First-principles data

Compound & Symmetry & Case & Method & Result \\
\hline
tetragonal aluminum nitride (AlN) & P4_2/mnm, no. 136 & temp. 300 K & DFT-r2SCAN & third-order anharmonic force in classically sampled thermal configurations as a percent of the harmonic force 13; four-phonon percentage of the total scattering rate of heat-carrying phonons 2; percentage of lattice thermal conductivity from wave-like tunnelling 0.00 \\
cubic MgZn7Se8 & F-43m, no. 216 & temp. 600 K & DFT-r2SCAN & third-order anharmonic force in classically sampled thermal configurations as a percent of the harmonic force 29; four-phonon percentage of the total scattering rate of heat-carrying phonons 25 \\
monoclinic Ba2YAlO5 & P2_1/c, no. 14 & temp. 300 K & DFT-r2SCAN & third-order anharmonic force in classically sampled thermal configurations as a percent of the harmonic force 15; four-phonon percentage of the total scattering rate of heat-carrying phonons 12; percentage of lattice thermal conductivity from wave-like tunnelling 24 \\
cubic BaZr3O4F6 & Fm-3m, no. 225 & temp. 600 K & DFT-r2SCAN & third-order anharmonic force in classically sampled thermal configurations as a percent of the harmonic force 18; four-phonon percentage of the total scattering rate of heat-carrying phonons 10; percentage of lattice thermal conductivity from wave-like tunnelling 27 \\
rhombohedral Co2FeGeO6 & R3, no. 146 & temp. 300 K & r2SCAN+U & third-order anharmonic force in classically sampled thermal configurations as a percent of the harmonic force 14; four-phonon percentage of the total scattering rate of heat-carrying phonons 3; percentage of lattice thermal conductivity from wave-like tunnelling 2 \\
cubic Cu2ZnO4 & Fd-3m, no. 227 & temp. 600 K & DFT-r2SCAN & third-order anharmonic force in classically sampled thermal configurations as a percent of the harmonic force 25; four-phonon percentage of the total scattering rate of heat-carrying phonons 10; percentage of lattice thermal conductivity from wave-like tunnelling 3 \\
trigonal MgZnCoF6 & P-31c, no. 163 & temp. 300 K & r2SCAN+U & third-order anharmonic force in classically sampled thermal configurations as a percent of the harmonic force 21; four-phonon percentage of the total scattering rate of heat-carrying phonons 6; percentage of lattice thermal conductivity from wave-like tunnelling 9 \\
orthorhombic CaMg2VF8 & Cmmm, no. 65 & temp. 300 K & r2SCAN+U & third-order anharmonic force in classically sampled thermal configurations as a percent of the harmonic force 20; four-phonon percentage of the total scattering rate of heat-carrying phonons 14; percentage of lattice thermal conductivity from wave-like tunnelling 7 \\
monoclinic NaEr(PO4)F & C2/m, no. 12 & temp. 300 K & DFT-r2SCAN & third-order anharmonic force in classically sampled thermal configurations as a percent of the harmonic force 13; four-phonon percentage of the total scattering rate of heat-carrying phonons 22; percentage of lattice thermal conductivity from wave-like tunnelling 20 \\
CaLaAsTe & R3m & at 600 K & r2SCAN+rVV10 & third-order anharmonic force in classically sampled thermal configurations as a percent of the harmonic force 25; four-phonon percentage of the total scattering rate of heat-carrying phonons 13; percentage of lattice thermal conductivity from wave-like tunnelling 3 \\
tetragonal KNaGdTaO5 & P4/nmm, no. 129 & temp. 300 K & DFT-r2SCAN & third-order anharmonic force in classically sampled thermal configurations as a percent of the harmonic force 16; four-phonon percentage of the total scattering rate of heat-carrying phonons 12; percentage of lattice thermal conductivity from wave-like tunnelling 15 \\
trigonal MnScIrO6 & P-31c, no. 163 & temp. 600 K & r2SCAN+U & third-order anharmonic force in classically sampled thermal configurations as a percent of the harmonic force 22; four-phonon percentage of the total scattering rate of heat-carrying phonons 6; percentage of lattice thermal conductivity from wave-like tunnelling 18 \\